Simulation summary

[r2SCAN meta-GGA] CrMgB₄ [P6/mmm, hexagonal]: permittivity at 633 nm (ε1) = 3.3, permittivity at 633 nm (ε2) = 15
[r2SCAN meta-GGA] LaAu5Al2 [Immm]: permittivity at 633 nm (ε1) = -15, permittivity at 633 nm (ε2) = 16
[r2SCAN meta-GGA] Mo2RuB2 [Pnnm]: permittivity at 633 nm (ε1) = -4.3, permittivity at 633 nm (ε2) = 34
[r2SCAN+rVV10] YMgSb [I4/mmm]: permittivity at 633 nm (ε1) = 4.8, permittivity at 633 nm (ε2) = 11